{"compound": "CrOF", "space_group": "Pmmn", "method": "r2SCAN+U+rVV10", "n(Cr 3d) per atom summed over filled states": 4.0, "centre of gravity of the occupied Cr 3d states with respect to the top of the valence band [eV]": -2.61, "n(O 2p) per atom summed over filled states": 5.0, "centre of gravity of the occupied O 2p states with respect to the top of the valence band [eV]": -4.06, "n(F 2p) per atom summed over filled states": 5.6, "centre of gravity of the occupied F 2p states with respect to the top of the valence band [eV]": -4.84}
{"compound": "Ba5Nd8Mn4O21", "space_group": "I4/m", "method": "r2SCAN+U", "n(O 2p) per atom summed over filled states": 5.0, "centre of gravity of the occupied O 2p states with respect to the top of the valence band [eV]": -3.09}
{"compound": "Rb3Ac2BiSe6", "space_group": "C2/m", "method": "r2SCAN+rVV10", "n(Rb 4p) per atom summed over filled states": 6.0, "centre of gravity of the occupied Rb 4p states with respect to the top of the valence band [eV]": -10.06, "n(Bi 6s) per atom summed over filled states": 2.0, "centre of gravity of the occupied Bi 6s states with respect to the top of the valence band [eV]": -9.46, "n(Bi 6p) per atom summed over filled states": 2.2, "n(Ac 6d) per atom summed over filled states": 1.8}
{"compound": "K2NaAsO4", "space_group": "P21/m", "method": "r2SCAN meta-GGA", "n(O 2p) per atom summed over filled states": 5.1, "centre of gravity of the occupied O 2p states with respect to the top of the valence band [eV]": -1.47}
{"compound": "Am2AtBr3", "space_group": "P63mc", "method": "r2SCAN+rVV10", "n(Am 6d) per atom summed over filled states": 1.3, "n(Am 5f) per atom summed over filled states": 7.0, "centre of gravity of the occupied Am 5f states with respect to the top of the valence band [eV]": -0.39, "n(At 6p) per atom summed over filled states": 5.1, "centre of gravity of the occupied At 6p states with respect to the top of the valence band [eV]": -3.41, "n(Br 4p) per atom summed over filled states": 5.3}
{"compound": "LaRhZn", "space_group": "C2/m", "method": "r2SCAN meta-GGA", "n(Zn 3d) per atom summed over filled states": 10, "occupied Zn 3d band centre relative to E_F [eV]": -7.24}
{"compound": "C14H16CdCl4N2", "space_group": "P21/c", "method": "r2SCAN+rVV10", "n(C 2p) per atom summed over filled states": 2.8, "centre of gravity of the occupied C 2p states with respect to the top of the valence band [eV]": -4.83, "n(Cl 3p) per atom summed over filled states": 5.7, "centre of gravity of the occupied Cl 3p states with respect to the top of the valence band [eV]": -1.71}
{"compound": "Li2B3O4F3", "space_group": "P212121", "method": "r2SCAN meta-GGA", "n(B 2p) per atom summed over filled states": 1.0, "centre of gravity of the occupied B 2p states with respect to the top of the valence band [eV]": -4.84, "n(O 2p) per atom summed over filled states": 5.0, "centre of gravity of the occupied O 2p states with respect to the top of the valence band [eV]": -2.51, "n(F 2p) per atom summed over filled states": 5.6, "centre of gravity of the occupied F 2p states with respect to the top of the valence band [eV]": -3.21}
{"compound": "Na2Li3CoO4", "space_group": "Pnnm", "method": "r2SCAN+U", "n(Co 3d) per atom summed over filled states": 6.9, "centre of gravity of the occupied Co 3d states with respect to the top of the valence band [eV]": -4.34, "n(O 2p) per atom summed over filled states": 5.3, "centre of gravity of the occupied O 2p states with respect to the top of the valence band [eV]": -2.11}
{"compound": "LiMgBeH5", "space_group": "C2/c", "method": "r2SCAN meta-GGA", "n(H 1s) per atom summed over filled states": 1.4, "centre of gravity of the occupied H 1s states with respect to the top of the valence band [eV]": -2.24}
{"compound": "Rb2KGaSb2", "space_group": "Ibam", "method": "r2SCAN+rVV10", "n(Rb 4p) per atom summed over filled states": 6.0, "centre of gravity of the occupied Rb 4p states with respect to the top of the valence band [eV]": -12.10, "n(K 3p) per atom summed over filled states": 6.0, "centre of gravity of the occupied K 3p states with respect to the top of the valence band [eV]": -14.80, "n(Ga 4s) per atom summed over filled states": 1.2, "centre of gravity of the occupied Ga 4s states with respect to the top of the valence band [eV]": -6.01}
{"compound": "C7H5CdN3S2", "space_group": "P21/c", "method": "r2SCAN+rVV10", "n(Cd 4d) per atom summed over filled states": 10, "centre of gravity of the occupied Cd 4d states with respect to the top of the valence band [eV]": -7.01, "n(C 2p) per atom summed over filled states": 2.6, "centre of gravity of the occupied C 2p states with respect to the top of the valence band [eV]": -4.63, "n(N 2p) per atom summed over filled states": 3.7, "centre of gravity of the occupied N 2p states with respect to the top of the valence band [eV]": -3.59}